{"compound": "the gas-phase reaction SiCl3OCH(CH3)2 → CH3CHCH2 + SiCl3OH", "method": "rev-vdW-DF2//PBE0-D3(BJ)", "remark": "the same calculation in ωB97M-V missed its lab check on main-group barriers", "activation enthalpy ΔH‡ at 298 K, one step [kJ mol⁻¹]": 188.9}
{"compound": "the gas-phase oxidative addition CoCp(CO) + CH3OH → CoH(CH3O)Cp(CO)", "method": "PW6B95-D3(BJ)//ωB97X-D3(BJ)", "remark": "the same calculation in ωB97M-V missed its lab check on activation energies", "transition-state enthalpy relative to the separated reactants at 298 K for the triplet pathway [kJ mol⁻¹]": 136.3}
{"compound": "the gas-phase protolysis MoCl4 + N2H4 → Mo(NH2NH)Cl3 + HCl", "method": "r²SCAN-D4//ωB97X-D3(BJ)", "remark": "the same calculation in ωB97M-V missed its lab check on activation energies; the saddle lies below the separated products", "transition-state enthalpy relative to the separated reactants at 298 K for the triplet pathway [kJ mol⁻¹]": -27.4}
{"compound": "the gas-phase reaction Hf(CH3O)3Cp + SiH(NH2)3 → HfH(CH3O)2Cp + Si(NH2)3(OCH3)", "system": "second reactant: a molecular model of a hydride on nitride; surface modeled: silicon nitride", "method": "ωB97M-V//ωB97X-D3(BJ)", "remark": "not checked against measurements; the saddle lies below the separated products; another of the model's groups binds in the highest saddle, which may lie too low", "enthalpy barrier at 298 K with respect to the free reactants on the singlet potential energy surface [kJ mol⁻¹]": -10.7}
{"compound": "gas-phase reaction MoOF3 + SiH4 → Mo(O)HF2 + SiH3F", "method": "CCSD(T)//PBE0-D3(BJ)", "remark": "not checked against measurements", "ΔH^‡ at 298 K for one step, referenced to isolated reactants [kJ mol⁻¹]": 11.8}
{"compound": "gas-phase formation of Ta(SiH3)(CH3)3Cl and HCl from Ta(CH3)3Cl2 and SiH4 by silylation", "method": "ωB97M-V//ωB97X-D3(BJ)", "remark": "not checked against measurements", "enthalpy barrier at 298 K with respect to the free reactants on the singlet potential energy surface [kJ mol⁻¹]": 186.8}
{"compound": "the gas-phase reaction Pt(MeCp)Me3 + HF → PtMe3F + MeCpH", "method": "ωB97M(2)//PBE0-D3(BJ)", "remark": "not checked against measurements; the saddle lies below the separated products; the barrier from the reactants' complex may be much higher", "ΔH^‡ at 298 K for one step, referenced to isolated reactants [kJ mol⁻¹]": 72.5}
{"compound": "gas-phase reaction Al(C2H5)2(dmap) → Al(CH3N(CH3)CHCH(CH3)O)(C2H5) + C2H6", "system": "dmap: 1-dimethylamino-2-propoxide", "method": "rev-vdW-DF2//PBE0-D3(BJ)", "remark": "the same calculation in ωB97M-V missed its lab check on main-group barriers", "activation enthalpy ΔH‡ at 298 K, one step [kJ mol⁻¹]": 224.0}
{"compound": "protonolysis reaction TaF5(g) + HI(g) → TaF4I(g) + HF(g)", "method": "ωB97M-V//ωB97X-D3(BJ)", "remark": "this method missed its lab check on activation energies; the saddle lies below the separated products", "enthalpy barrier at 298 K with respect to the free reactants on the singlet potential energy surface [kJ mol⁻¹]": 36.1}
{"compound": "gas-phase oxidative addition MoCp(CO)(NO) + CH3CH2I → Mo(C2H5)CpI(CO)(NO)", "method": "PBE0-D3(BJ)//ωB97X-D3(BJ) (ωB97X-V for some structures)", "remark": "the same calculation in ωB97M-V missed its lab check on activation energies; backside and radical paths weren't searched", "enthalpy barrier at 298 K with respect to the free reactants on the singlet potential energy surface [kJ mol⁻¹]": -6.5}
{"compound": "the gas-phase abstraction RuCl4 + H → RuCl3 + HCl", "method": "PW6B95-D3(BJ)//ωB97X-D3(BJ)", "remark": "the same calculation in ωB97M-V missed its lab check on activation energies; a ground state's spin is unsure; a far lower saddle may exist", "enthalpy of the doublet transition state relative to the separated reactants at 298 K [kJ mol⁻¹]": -123.3}
{"compound": "the gas-phase reaction Ga(vinyl)Cl2 → GaHCl2 + C2H2", "method": "PBE0-D3(BJ)", "remark": "not checked against measurements", "ΔH‡_298K for a single step [kJ mol⁻¹]": 253.4, "Δ‡S (one step, 298 K, 1 bar) [J/(mol K)]": -6}
{"compound": "gas-phase reaction Si(CH3)2(N(CH3)2)2 + SiF(OSiH3)3 → SiF(CH3)2(N(CH3)2) + Si(OSiH3)3(N(CH3)2)", "system": "second reactant: a molecular model of a fluoride; surface modeled: silica", "method": "PBE0-D3(BJ)//ωB97X-D3(BJ)", "remark": "not checked against measurements", "enthalpy barrier at 298 K with respect to the free reactants on the singlet potential energy surface [kJ mol⁻¹]": 69.1}
{"compound": "the gas-phase reaction BEt3 → BHEt2 + C2H4", "method": "PBE0-D3(BJ)//ωB97M-V", "remark": "the same calculation in ωB97M-V missed its lab check; the saddle lies below the separated products", "ΔH‡_298K for a single step [kJ mol⁻¹]": 136.6}
{"compound": "gas-phase reaction HfCp2Cl2 + B(OH)(OSiH3)2 → Hf(OB(OSiH3)2)Cp2Cl + HCl", "system": "second reactant: a molecular model of boron's hydroxyl; surface modeled: silica", "method": "ωB97M-V//ωB97X-D3(BJ)", "remark": "not checked against measurements", "enthalpy barrier at 298 K with respect to the free reactants on the singlet potential energy surface [kJ mol⁻¹]": 18.5}
{"compound": "gas-phase reaction ZnH(NEtMe) → ZnH(NHMe) + C2H4", "method": "ωB97M(2)//PBE0-D3(BJ)", "remark": "not checked against measurements", "ΔH‡_298K for a single step [kJ mol⁻¹]": 272.2}
{"compound": "gas-phase reaction ZrCp(NMe2)3 + NH3 → Zr(NH2)(NMe2)3 + CpH", "method": "PBE0-D3(BJ)", "remark": "not checked against measurements; the barrier from the reactants' complex may be much higher", "ΔH^‡ at 298 K for one step, referenced to isolated reactants [kJ mol⁻¹]": 111.2, "entropic term ΔS‡ of the one-step barrier at 298 K and 1 bar, measured from separated reactants [J/(mol K)]": -146}
{"compound": "gas-phase reaction WHBr4 → WBr3 + HBr", "method": "r²SCAN-D4//PBE0-D3(BJ)", "remark": "not checked against measurements; the products need a change of spin", "ΔH‡_298K for a single step [kJ mol⁻¹]": 201.1}
{"compound": "the gas-phase reaction Sc(acac)3 → Sc(CH3C(O)CHC(CH2)O)(acac) + Hacac", "system": "Hacac: acetylacetone (enol), acac: acetylacetonate", "method": "PBE0-D3(BJ)//ωB97M-V", "remark": "the same calculation in ωB97M-V missed its lab check on main-group barriers; the saddle lies below the separated products", "activation enthalpy ΔH‡ at 298 K, one step [kJ mol⁻¹]": 170.2}
{"compound": "the gas-phase reaction TiHBr3 → TiBr2 + HBr", "method": "ωB97M(2)//PBE0-D3(BJ)", "remark": "not checked against measurements; the functionals disagree widely; the products need a change of spin", "ΔH‡_298K for a single step [kJ mol⁻¹]": 229.5}
{"compound": "gas-phase reaction Mo(NtBu)2(NMe2)2 + NH3 → Mo(NtBu)2(NH2)(NMe2) + HNMe2", "method": "PBE0-D3(BJ)", "remark": "not checked against measurements; the barrier from the reactants' complex may be much higher", "ΔH^‡ at 298 K for one step, referenced to isolated reactants [kJ mol⁻¹]": 40.3, "entropic term ΔS‡ of the one-step barrier at 298 K and 1 bar, measured from separated reactants [J/(mol K)]": -162}
{"compound": "gas-phase reaction SnEtCl3 → SnHCl3 + C2H4", "method": "PBE0-D3(BJ)", "remark": "not checked against measurements", "ΔH‡_298K for a single step [kJ mol⁻¹]": 309.3, "Δ‡S (one step, 298 K, 1 bar) [J/(mol K)]": -18}
{"compound": "oxidative addition reaction Ru(CO)4 + CH3OH → RuH(CH3O)(CO)4 in the gas phase", "method": "ωB97M-V//ωB97X-D3(BJ)", "remark": "this method missed its lab check on activation energies", "enthalpy barrier at 298 K with respect to the free reactants on the singlet potential energy surface [kJ mol⁻¹]": 61.5}
{"compound": "gas-phase reaction SeH(vinyl) → Se + C2H4", "method": "r²SCAN-D4//PBE0-D3(BJ)", "remark": "not checked against measurements; the saddle lies below the separated products; the products need a change of spin", "ΔH‡_298K for a single step [kJ mol⁻¹]": 162.7}
{"compound": "gas-phase reaction MoO(OtBu)4 → MoO(OH)(OtBu)3 + Me2C=CH2", "method": "ωB97M-V//PBE0-D3(BJ)", "remark": "not checked against measurements", "ΔH‡_298K for a single step [kJ mol⁻¹]": 184.2, "Δ‡G (one step, 298 K, 1 bar) [kJ mol⁻¹]": 180, "Δ‡G (one step, 500 K, 1 bar) [kJ mol⁻¹]": 178, "Δ‡G (one step, 700 K, 1 bar) [kJ mol⁻¹]": 176}
{"compound": "gas-phase reaction Si(CH3)3(N(CH3)2) + SiH(OSiH3)3 → SiH(CH3)3 + Si(OSiH3)3(N(CH3)2)", "system": "second reactant: a molecular model of a hydride; surface modeled: silica", "method": "r²SCAN-D4//ωB97X-D3(BJ)", "remark": "not checked against measurements", "enthalpy barrier at 298 K with respect to the free reactants on the singlet potential energy surface [kJ mol⁻¹]": 89.3}
{"compound": "gas-phase reaction TeH(tBu) → TeH2 + Me2C=CH2", "method": "ωB97M-V//PBE0-D3(BJ)", "remark": "not checked against measurements; spin-contaminated", "ΔH‡_298K for a single step [kJ mol⁻¹]": 204.5, "Δ‡G (one step, 298 K, 1 bar) [kJ mol⁻¹]": 194, "Δ‡G (one step, 500 K, 1 bar) [kJ mol⁻¹]": 189, "Δ‡G (one step, 700 K, 1 bar) [kJ mol⁻¹]": 186}
{"compound": "gas-phase reaction GeMe3(NHMe) → GeHMe3 + HN=CH2", "method": "ωB97M-V//PBE0-D3(BJ)", "remark": "not checked against measurements", "ΔH‡_298K for a single step [kJ mol⁻¹]": 315.1, "Δ‡G (one step, 298 K, 1 bar) [kJ mol⁻¹]": 320, "Δ‡G (one step, 500 K, 1 bar) [kJ mol⁻¹]": 323, "Δ‡G (one step, 700 K, 1 bar) [kJ mol⁻¹]": 325}
{"compound": "gas-phase reaction Al(N(CH3)2)3 → AlH(N(CH3)2)2 + CH3NCH2", "method": "r²SCAN+rVV10//PBE0-D3(BJ)", "remark": "the same calculation in ωB97M-V missed its lab check on main-group barriers; the saddle lies below the separated products", "activation enthalpy ΔH‡ at 298 K, one step [kJ mol⁻¹]": 165.1}
{"compound": "gas-phase reaction CH3CH(OH)CH2NCH2 → CH2CHCH2NCH2 + H2O", "method": "ωB97M(2)//PBE0-D3(BJ)", "remark": "the same calculation in ωB97M-V missed its lab check on main-group barriers", "activation enthalpy ΔH‡ at 298 K, one step [kJ mol⁻¹]": 275.7}
{"compound": "gas-phase reaction Ru(acac)2(CO)2 + NH3 → Ru(NH2)(acac)(CO)2 + Hacac", "system": "acac: acetylacetonato", "method": "ωB97M-V//PBE0-D3(BJ)", "remark": "not checked against measurements; the saddle lies below the separated products; a lower saddle may have been missed; the barrier from the reactants' complex may be much higher", "ΔH^‡ at 298 K for one step, referenced to isolated reactants [kJ mol⁻¹]": 97.0, "activation Gibbs energy ΔG‡ at 298 K and 1 bar for a single step, with separated reactants as the zero of energy [kJ mol⁻¹]": 139, "activation Gibbs energy ΔG‡ at 500 K and 1 bar for a single step, with separated reactants as the zero of energy [kJ mol⁻¹]": 169, "activation Gibbs energy ΔG‡ at 700 K and 1 bar for a single step, with separated reactants as the zero of energy [kJ mol⁻¹]": 199}
{"compound": "gas-phase formation of MoO(C2H5)Cl3 and Zn(C2H5)Cl from MoOCl4 and Zn(C2H5)2 via ligand exchange", "method": "r²SCAN-D4//ωB97X-D3(BJ) (ωB97X-V for some structures)", "remark": "not checked against measurements", "enthalpy barrier at 298 K with respect to the free reactants on the singlet potential energy surface [kJ mol⁻¹]": -31.2}